Calculated properties

| Compound | Symmetry | Case | Theory | Remark | Result |
|---|---|---|---|---|---|
| cubic AgCr4AlS8 | F-43m, cubic | neutral Va_Cr, 28-atom cell, from the pure elements | GGA-PBEsol | not the ground state | defect formation energy 3.0 eV |
| In9Ga2Sn | Pmmm | neutral In vacancy (site 6 of 6), 24-atom cell, from the pure elements | SCAN+rVV10 | doubtful: it includes the strain energy of another functional's geometry | defect formation energy 0.0 eV |
| BaPd2Al9 | P6/mmm | Pt substituting for Pd, 1 in 4 | r²SCAN | - | density of states within about 0.4 eV of the Fermi level 0.337 states/eV per atom |
| tetragonal Nb5Ru3 | P4/mmm, tetragonal | - | HSE | - | density of states within about 0.4 eV of the Fermi level 0.816 states/eV per atom |
| rhombohedral Sr3Bi2Se6 | R-3m, rhombohedral | Ge_Bi, 1 in 6 | HISS | doubtful | theoretical widest gap near the Fermi level 0.909 eV |
| VO | P4/nmm | (100) surface, 4.2 Å film | LDA | - | work function 3.9 eV |
| La3ScPd12 | P4/mmm | neutral La interstitial, 32-atom cell | r²SCAN+SOC | - | density of states within about 0.4 eV of the Fermi level 0.274 states/eV per atom |
| hexagonal Ir (iridium) | P63/mmc, hexagonal | - | optPBE-vdW | - | density of states within about 0.2 eV of the Fermi level 1.031 states/eV per atom; mean Fermi velocity 5.591 10⁵ m/s |
| rhombohedral ordered Cd0.4Zn0.6Se | R3m, rhombohedral | (11-20)-oriented surface, 6.1 Å film | HSE | - | theoretical smallest direct gap 2.614 eV |
| triclinic VS2N3Cl2 | P-1, triclinic | neutral Va_N (next to 1 S and 1 V), 32-atom cell | DSH | - | theoretical widest gap near the Fermi level 2.257 eV; theoretical gap between filled and empty levels 2.257 eV; net spin moment of the cell 1 μB; largest spin moment on one atom 1.445 μB |
| orthorhombic YCuSi | Pmmm, orthorhombic | neutral Va_Cu, 24-atom cell | GGA-PBEsol | - | mean outward shift of the defect site's first shell of neighbours -0.001 Å; largest shift of a host atom 0.052 Å |
| orthorhombic RhPt2ZnO6 | Cmmm, orthorhombic | Pd_Pt, 1 in 6 | r²SCAN | - | substitution energy 0.2 eV |
| monoclinic Ag2Cu3Al2 | C2/m, monoclinic | (001)-oriented surface, 20.8 Å film | vdW-DF2 | doubtful: it includes the strain energy of another functional's geometry | surface energy 0.6 J/m² |
| AuInBi | P63mc | (11-20) surface, 9.0 Å film | GGA-PBEsol | doubtful | work function 4.0 eV |
| Sn5SSe4 | C2/m | (100) surface, 6.0 Å film | MS-PBEl | doubtful: it includes the strain energy of another functional's geometry | surface energy 0.2 J/m² |
| tetragonal AuGeP2 | I-42d, tetragonal | - | GGA-PBEsol | without LO-TO splitting | top optical phonon 356 cm⁻¹ |